When the dissociation of adsorbed CH3CH(CH3)NC(CH3)NC(CH2)CH2 into adsorbed CH3CH(CH2)NC(CH3)NC(CH2)CH2 and H on Cu(111) is calculated with rev-vdW-DF2, the C-H distance in the transition state (breaking bond) is 1.82 Å, the magnitude of the transition state's imaginary frequency (rigid slab) is 754 cm-1, the net Bader charge on the adsorbate in the transition state is -0.88 e and the zero-point correction to the forward barrier is -0.19 eV. When the etch step (*O)3SiF + HCl(g) → (*O)2SiClF + *OH (HCl breaking the Si-O back bond) on α-cristobalite SiO2(101) surface with a coverage of 4.9 F/nm² (lateral cell size: 1.63 nm²) is calculated with r2SCAN+rVV10, the change in the cell's outward dipole (with the products adsorbed, from the surface before the step) is 0.21 e Å. When the reaction N-H* + MoCl5 → N-MoCl4* + HCl at a full inhibitor layer of benzoic acid (bound by PhCOOH + NH2* → C7H5O2* + NH3; 4.3 per nm²) on amorphous Si3N4 with 4.3 NH2 and 4.3 NH per nm² (1.16 nm² cell) is calculated with r2SCAN+rVV10 (remark: not checked against measurements; its edge-sharing tetrahedra may be unusually reactive; one patch of a glass that a learned potential made; the slab has a lower form), the reaction energy (from the separated reactants to the separated products) is 1.82 eV. We ran DFT-HSE06 on a molybdenum interstitial in monoclinic HfO2 (charge +1, spin 1/2, about C1 symmetry, nucleus: O with 1 Mo at 2.10 Å and 3 Hf at 2.10 to 2.18 Å, 2.1 Å from the atom with the most spin) and found that its isotropic ¹⁷O hyperfine coupling a is 0.13 MHz, its axial ¹⁷O hyperfine coupling b (A∥ = a + 2b) is -2.97 MHz, its quadrupole coupling eQVzz/h of ¹⁷O is -2.04 MHz, its field-gradient asymmetry η is 0.76, its net spin on the atom (in its Voronoi cell) is 0.023 electrons and its net p spin on the atom (in its PAW sphere) is 0.005 electrons. We ran r2SCAN+rVV10 on initially bare GaAs(110), after adsorbing 2.2 HF per nm² (1.35 nm² cell) (remark: from a provisional projection) and found that its mean ICOHP of the intact back bonds to As before the modification (surface Ga bonded to 1 F of the added atoms) is -5.45 eV and its mean ICOHP of the intact back bonds to As after the modification (surface Ga bonded to 1 F of the added atoms) is -4.93 eV. When the gas-phase reaction GaBr3(OH2) → GaBr3 + H2O is calculated with a collision-limit estimate on CCSD(T)//PBE0-D3(BJ) (remark: not checked against measurements), the log10 of an upper bound on the high-pressure rate constant in s⁻¹ (200 °C) is 8.8, the log10 of an upper bound on the high-pressure rate constant in s⁻¹ (300 °C) is 10.1 and the log10 of an upper bound on the high-pressure rate constant in s⁻¹ (400 °C) is 11.0. We ran rev-vdW-DF2 on the reaction cyclo[CH(SiCl2)CHCHCHCH]* → (Cp)* + SiCl2* on Ni/Si-terminated NiSi(010) (axes b < a < c) (remark: not checked against measurements) and found that its reaction energy (each species adsorbed separately) is -0.15 eV. When the gas-phase dissociation SeH(NMe2) → SeH + NMe2 is calculated with B2GP-PLYP-D3(BJ)//ωB97X-D3(BJ) (remark: not checked against measurements), the bond dissociation energy at 0 K is 2.00 eV. When 4H-LaAlO3 (cell relaxed at zero pressure) is calculated with r2SCAN+rVV10 (remark: not checked against measurements; the 4H hexagonal cell's phonons weren't tested), the energy relative to the perovskite phase is 399.0 meV per formula unit. When a C atom (in C5H16NSi2; bonded to 3 H and Si; one of 5 alike) of reacted SiMe3(NHSiMe3) (split into C5H16NSi2 (on Ru) and CH3 (on Ru)) on clean (110) surface of RuAl (coverage = 1.00/nm2) is calculated with r2SCAN on r2SCAN+rVV10 geometries (remark: other products may be lower), the Bader charge of C (ground state) is -0.79 e, the Bader charge of C (with the core hole, counting its charge) is -1.44 e, the adsorbate's gain of Bader electrons with the core hole (which overstates the charge transfer) is 0.48 and the range of the initial-state C 1s shifts over the like atoms (highest less lowest) is 0.54 eV. We ran ωB97X-D3(BJ) on the transition state of the gas-phase reaction Si(CH3)3(N(CH3)2) + cyclo[NHSiH2NHSiH2] → Si(CH3)3(NHSiH2NHSiH2N(CH3)2) (singlet path; second reactant: a molecular model of a silazane ring of two Si; surface modeled: silicon nitride) and found that its Si-N distance (shorter breaking bond) is 2.01 Å, its Si-N Mayer bond order (shorter breaking bond) is 0.61, its Si-N distance (longer breaking bond) is 2.02 Å, its Si-N Mayer bond order (longer breaking bond) is 0.59, its Si-N distance (shorter forming bond) is 1.87 Å and its Si-N Mayer bond order (shorter forming bond) is 0.76. We ran DLPNO-CCSD(T)/CBS//B3LYP-D4 plus ωB97M-V/SMD solvation on the aqueous cleavage of the Si-O bond of Si(OH)3-OSiH3 (a cluster model of SiO2) by water (helped by H3PO4) (3 further explicit waters, etchant at 1 mol/L, associative path) (remark: this method missed its lab check) and found that its Gibbs energy of the product complex relative to the separated reactants (25 °C) is 31.0 kJ/mol. When the gas-phase reaction SiF2(OH)2 → SiF(OH)2 + F is calculated with PBE0-D3(BJ), the bond dissociation enthalpy at 298 K is 656.8 kJ/mol and the reaction entropy at 298 K and 1 bar is 145 J/(mol K). We ran PBE0-D3(BJ) on r2SCAN+rVV10 geometries on the reaction Si-O + H2 → Si-H + H-O of one molecule with one Si-O bond in B/P co-doped amorphous silica (3 B and 2 P per 14 Si, Si28B6P4O75 supercell) (one typical bond, r = 1.61 Å, θ(Si–O–Si) = 137°, nearest neighbors of attacked Si: 4 O, of leaving O: 2 Si) (remark: not checked against measurements; the glass is a bond-switching model) and found that its energy of the molecule beside the bond before it reacts (relative to the free gas and the empty glass) is 0.00 eV. We ran r2SCAN + Landauer transport on substitutional P on the Ni site of the Σ9(221)[1-10] symmetric tilt grain boundary in CsCl-type NiAl (solute coverage of 4.06 nm⁻²) (remark: this method missed its lab check on pure metals' clean boundaries; a lower structure may exist; may not be converged) and found that its specific resistance added to the clean boundary's is 0.16 fΩ m², its specific resistance is 1.28 fΩ m², its mean electron reflection probability is 57.5 % and its Landauer conductance per area is 0.4505 ×10¹⁵ S/m². When a polar o-phase (Pca21) ZrO2 (001) film with 6 layers of metal ions and vacuum on both sides (P ∥ c, F⁻(ads) on the P+ face and substitutional F_O on the P− face, 1 of each per 27 Å² cell) is calculated with HSE06 on r2SCAN+rVV10 geometries (remark: not checked against measurements), the surface energy (mean of both faces, relative to the crystal and free HF and H2O at 0 K) is 0.94 J/m2, the energy relative to the bulk monoclinic (P21/c) phase and free HF and H2O at 0 K is 324.5 meV per cation, the energy of the crystal that it was cut from relative to the bulk monoclinic (P21/c) phase is 62.7 meV per cation and the vacuum level at the polarization's positive face minus that at its negative face is -1.05 eV. When a cobalt interstitial in 3R-MoS2 [R3m] is calculated with DD-RSH-CAM (remark: a lower state may be missing; less sure for a partly filled d or f shell; this method missed its lab check), the transition level above valence band (+2/+1) is 0.92 eV and the transition level below conduction band (+2/+1) is 0.46 eV. When Ge–S bond oxidation in GeH2(OH)-SGeH3 (GeS2 cluster model) by aqueous H2O2 (reactants plus 3 explicit H2O, etchant conc. 1 M, multistep oxidative route) is calculated with ωB97M-V/SMD//B3LYP-D4 (remark: this method missed its lab check; no saddle was found, so a constrained structure stands in for it), the Gibbs energy of the third transition state relative to the separated reactants (Ge-O forms, 25 °C) is -92.9 kJ/mol. When (2,4-dimethylpentadienyl)(ethylcyclopentadienyl)ruthenium adsorbed on AlN(0001) with 3/4 ML NH2 and 1/4 ML NH3 on the top-layer Al atoms (lateral cell area 1.00 nm², under 10 Pa of gas) is calculated with transition-state theory on optB88-vdW//r2SCAN+rVV10 (remark: not checked against measurements; crowded by its periodic images; the polar slab has an unscreened field), the log10 of the equilibrium fractional coverage by the intact molecule, ignoring reactions (250 °C) is -5.2. We ran r2SCAN on HSE06 geometries on a nitrogen interstitial in GaInO4Zn [P2/m] (Ga and Zn ordered in rows, charge +2, spin 1/2, about Cs symmetry, nucleus: O with 1 N at 1.36 Å and 1 Ga at 1.95 Å, 1.36 Å from the atom with the most spin) (remark: in a test radical the isotropic part was over 25% off the all-electron value) and found that its isotropic ¹⁷O hyperfine coupling a is -23.6 MHz and its axial ¹⁷O hyperfine coupling b (A∥ = a + 2b) is -22.1 MHz. When a surface Mo atom (bonded to 10 Mo, and to Si of the adsorbate; level with the adsorbate-free surface's top heavy atom; one of 2 alike) beside reacted SiCl4 (split into ClSi (on Mo) and 3 × Cl (on Mo)) on bare Mo(110) (coverage 0.89 per nm²) is calculated with r2SCAN on r2SCAN+rVV10 geometries (remark: other products may be lower), the Bader charge of Mo (ground state) is 0.03 e and the Bader charge of Mo (with the core hole, counting its charge) is -0.45 e. When a C atom (bonded to 3 H and C; one of 2 alike) of intact adsorbed 3-hexyne on Ru(0001), with a quarter layer of O in hcp hollows (2×2) (coverage 0.99 per nm²) is calculated with r2SCAN ΔSCF on r2SCAN+rVV10 geometries (remark: not checked against measurements), the core-level C 1s binding-energy shift (relative to C bonded to 3 H and C in gaseous hexyne, after adding the adsorbate-free surface's work function) is -1.02 eV, the initial-state part of the C 1s shift (relative to C bonded to 3 H and C in gaseous hexyne, after adding the adsorbate-free surface's work function) is 1.59 eV and the final-state (screening) part of the C 1s shift (relative to C bonded to 3 H and C in gaseous hexyne, after adding the adsorbate-free surface's work function) is -2.61 eV. We ran r2SCAN-D4//PBE0-D3(BJ) on the gas-phase reaction Ti(NMe2)3(OSiH3) → Ti(NMe2)3 + OSiH3 (remark: not checked against measurements) and found that its bond dissociation enthalpy at 298 K is 518.4 kJ/mol. We ran DFT-PBEsol on the Σ = 3 asymmetrical [1-10] tilt boundary (774)/(558) in b.c.c. niobium (remark: not checked against measurements; the work of separation may be too high; may not be converged; may depend on the cell's size) and found that its work of separation is 3.98 J/m².